DFT results

crystal, case, method, net moment [μB/atom]
CoCl2, freestanding sheet, HSE03, 1.00